{"compound": "BO₃V", "space_group": "P-1", "method": "DFT-PBE", "formation energy per atom [eV/atom]": -2.26}